InAlPSb (Pmm2) | PET-OMat-S (machine-learned potential) | atomic volume 28.0 Å^3/atom
ZrSnTe4 (I-4) | LDA | atomic volume 34.8 Å^3/atom